Computed values

compound	system	theory	remark	result
CF₃C(O)₂CHC(CF₃)O adsorbed on the Rh(111) surface	-	rev-vdW-DF2	-	net charge of the adsorbed species by Bader analysis -1.41 e; ΔΦ upon adsorption (1 adsorbate per 1.57 nm²) 0.48 eV; highest harmonic wavenumber of the adsorbate 3050 cm-1
EtOH adsorbed on Si0.5Ge0.5(100)-(2×1), with one Cl on each dimer atom	molecular adsorbate, areal density 0.82 nm⁻²	r2SCAN+rVV10	one random arrangement of the alloy	net charge of the adsorbed species by Bader partitioning -0.01 e; VL shift upon adsorption -0.45 eV
CCHCHCC on the Al-terminated (100) surface of RuAl	-	rev-vdW-DF2	-	net charge of the adsorbed species by Bader analysis -3.92 e; ΔΦ upon adsorption (1 adsorbate per 1.07 nm²) 0.50 eV; highest harmonic wavenumber of the adsorbate 3028 cm-1
β-Si₃N₄(0001) surface bearing 6.0 NH₂ and 6.0 NH per nm², with adsorbed Cl₂	molecular adsorbate, areal density 0.67 nm⁻²	r2SCAN+rVV10	-	net charge of the adsorbed species by Bader partitioning -0.35 e; VL shift upon adsorption 0.76 eV
Ru(chd) adsorbed on Ru(0001) precovered with 1.9 C6H6 per nm²	1.59 nm² cell, chd: 1,3-cyclohexadiene	rev-vdW-DF2	-	net charge of the adsorbed species by Bader analysis -0.04 e; ΔΦ_ads -0.10 eV; highest harmonic wavenumber of the adsorbate 3081 cm-1
(3-dimethylaminopropyl)dimethylindium adsorbed on amorphous InGaZnO4 with 6.9 OH per nm²	molecular adsorbate, areal density 0.86 nm⁻²	r2SCAN+rVV10	partly dissociated, with a bond stretched by over 18%; one small patch, and a learned potential made the glass; the surface is metastable, as it has a lower form; a bond of the surface opens	net charge of the adsorbed species by Bader partitioning 0.10 e; VL shift upon adsorption 0.00 eV
SiN(C(CH₃)(NCH(CH₃)₂))(CH(CH₃)₂) on the Co/Si-terminated CoSi₂(110) surface	-	rev-vdW-DF2	-	net charge of the adsorbed species by Bader analysis 0.15 e; ΔΦ upon adsorption (1 adsorbate per 1.62 nm²) -1.19 eV; highest harmonic wavenumber of the adsorbate 3161 cm-1
CHF3 adsorbed on Si(100)-(2×1), with one Cl on each dimer atom	coverage 0.85 per nm², intact	r2SCAN+rVV10	-	net charge of the adsorbed species by Bader partitioning -0.02 e; VL shift upon adsorption 0.42 eV
CH₃CH₂CH₂C adsorbed on the Co(0001) surface	-	rev-vdW-DF2	-	net charge of the adsorbed species by Bader analysis -0.42 e; ΔΦ upon adsorption (1 adsorbate per 0.85 nm²) -0.66 eV; highest harmonic wavenumber of the adsorbate 3008 cm-1
BCl₃ on bare beta-Ga₂O₃(010)	molecular adsorbate, areal density 0.73 nm⁻²	r2SCAN+rVV10	the surface is metastable, as it has a lower form; at best metastable, as a reacted form is lower in r2SCAN+rVV10	net charge of the adsorbed species by Bader partitioning 0.23 e; VL shift upon adsorption 0.06 eV
TiCl₄(ads) on clean Al(111)	molecular adsorbate, areal density 0.91 nm⁻²	r2SCAN+rVV10	some Bader basins are ill defined	net charge of the adsorbed species by Bader partitioning -1.38 e
MoCp(NO) adsorbed on Mo(110)	-	rev-vdW-DF2	-	net charge of the adsorbed species by Bader analysis -1.20 e; ΔΦ upon adsorption (1 adsorbate per 1.12 nm²) -0.66 eV; highest harmonic wavenumber of the adsorbate 3152 cm-1
HNEtMe adsorbed on hydroxylated α-Al2O3(0001), with 15.3 bridging OH per nm²	molecular adsorbate, areal density 0.73 nm⁻²	r2SCAN+rVV10	-	net charge of the adsorbed species by Bader partitioning 0.02 e; VL shift upon adsorption -0.05 eV
SiMe3(NHSiMe3) adsorbed on bare MgO(100)	molecular adsorbate, areal density 0.71 nm⁻²	r2SCAN+rVV10	-	net charge of the adsorbed species by Bader partitioning -0.09 e; VL shift upon adsorption -0.28 eV
InMe3 adsorbed on Ir(111), with a quarter layer of O in fcc hollows (2×2)	coverage 0.98 per nm², intact	r2SCAN+rVV10	at best metastable, as a reacted form is lower in r2SCAN+rVV10	net charge of the adsorbed species by Bader partitioning 0.12 e; change in work function on adsorption (ΔΦ) -0.29 eV
clean NiSi(010) with adsorbed GeH₄, face indexed in Pnma with b the shortest axis	molecular adsorbate, areal density 0.89 nm⁻²	r2SCAN+rVV10	partly dissociated, with a bond stretched by over 18%; the thin slab distorts; the surface is metastable, as it has a lower form; at best metastable, as a reacted form is lower in r2SCAN+rVV10	net charge of the adsorbed species by Bader partitioning -0.09 e; change in work function on adsorption (ΔΦ) -0.27 eV
CH3N(CH)CH2CN(CH)CH3 adsorbed on Al/Co-terminated CoAl(110)	-	rev-vdW-DF2	-	net charge of the adsorbed species by Bader analysis -1.42 e; ΔΦ upon adsorption (1 adsorbate per 0.91 nm²) -1.70 eV; highest harmonic wavenumber of the adsorbate 3054 cm-1
Ti(C₂H₅)Cl₃ on the Al-terminated (110) surface of Al₃Ti	-	rev-vdW-DF2	-	net charge of the adsorbed species by Bader analysis -1.74 e; ΔΦ upon adsorption (1 adsorbate per 1.4 nm²) 0.07 eV; highest harmonic wavenumber of the adsorbate 3001 cm-1
HfCl₄ on amorphous SiO₂ carrying OSiMe3 and OH at 2.1 and 2.1 per nm², respectively	molecular adsorbate, areal density 0.69 nm⁻²	r2SCAN+rVV10	distant slab atoms move, so it may depend on the cell's size; one small patch, and a learned potential made the glass; the surface is metastable, as it has a lower form	net charge of the adsorbed species by Bader partitioning -0.09 e; VL shift upon adsorption 0.70 eV
1,3-dimethylimidazol-2-ylidene adsorbed on bare W(110)	molecular adsorbate, areal density 0.88 nm⁻²	r2SCAN+rVV10	-	net charge of the adsorbed species by Bader partitioning -1.21 e; change in work function on adsorption (ΔΦ) -1.36 eV
H₂S/monolayer WSe₂, freestanding	molecular adsorbate, areal density 0.66 nm⁻²	r2SCAN+rVV10	-	net charge of the adsorbed species by Bader partitioning -0.01 e; VL shift upon adsorption -0.04 eV
CH3N(CH3)CH2CN(CH2)CH3 adsorbed on Si-terminated NiSi2(111)	-	rev-vdW-DF2	-	net charge of the adsorbed species by Bader analysis -1.48 e; ΔΦ upon adsorption (1 adsorbate per 1.15 nm²) -1.32 eV; highest harmonic wavenumber of the adsorbate 3072 cm-1
GaMe3 adsorbed on GaN(0001), with NH2 on three in four of the top Ga atoms and NH3 on the rest	molecular adsorbate, areal density 0.95 nm⁻²	r2SCAN+rVV10	the slab has an unscreened polarization field	net charge of the adsorbed species by Bader partitioning -0.10 e; VL shift upon adsorption 0.74 eV
W(CH₂)(CH₃) adsorbed on the Si-terminated (112) surface of tetragonal WSi₂	-	rev-vdW-DF2	-	net charge of the adsorbed species by Bader analysis -0.57 e; ΔΦ upon adsorption (1 adsorbate per 1.24 nm²) -0.29 eV; highest harmonic wavenumber of the adsorbate 3020 cm-1
HfCl4 adsorbed on bare monoclinic HfO2(001)	coverage 0.95 per nm², intact	r2SCAN+rVV10	partly dissociated, with a bond stretched by over 18%; the surface is metastable, as it has a lower form; a bond of the surface opens	net charge of the adsorbed species by Bader partitioning -0.13 e; VL shift upon adsorption 0.80 eV
Ni(CO)₄(ads) on clean Cu(111)	molecular adsorbate, areal density 1.14 nm⁻²	r2SCAN+rVV10	-	net charge of the adsorbed species by Bader partitioning -0.49 e; change in work function on adsorption (ΔΦ) -0.07 eV
trimethyl(pyrrolidino)silane adsorbed on bare Cu2O(111)	molecular adsorbate, areal density 0.81 nm⁻²	r2SCAN+rVV10	-	net charge of the adsorbed species by Bader partitioning 0.09 e; VL shift upon adsorption -1.14 eV
SiH₄ at the clean hexagonal La₂O₃(0001) surface	molecular adsorbate, areal density 0.83 nm⁻²	r2SCAN+rVV10	-	net charge of the adsorbed species by Bader partitioning 0.05 e; VL shift upon adsorption 0.79 eV
Ti(CH3C(CH3)O) adsorbed on Al-terminated γ-TiAl(110)	-	rev-vdW-DF2	-	net charge of the adsorbed species by Bader analysis -0.55 e; ΔΦ upon adsorption (1 adsorbate per 1.37 nm²) -0.44 eV; highest harmonic wavenumber of the adsorbate 3020 cm-1
SiH₂ on the Si-terminated (10-12) surface of TaSi₂	-	rev-vdW-DF2	-	net charge of the adsorbed species by Bader analysis -0.34 e; ΔΦ upon adsorption (1 adsorbate per 1.53 nm²) -0.07 eV; highest harmonic wavenumber of the adsorbate 2126 cm-1
B₂H₆/Ge(100)-(2×1)-H (one H bonded to each dimer atom)	molecular adsorbate, areal density 0.78 nm⁻²	r2SCAN+rVV10	-	net charge of the adsorbed species by Bader partitioning -0.02 e; VL shift upon adsorption 0.02 eV
RuCp2 adsorbed on bare cubic TaN(100), distorted	molecular adsorbate, areal density 0.65 nm⁻²	r2SCAN+rVV10	the thin slab distorts; the surface is metastable, as it has a lower form	net charge of the adsorbed species by Bader partitioning -0.02 e; change in work function on adsorption (ΔΦ) -0.53 eV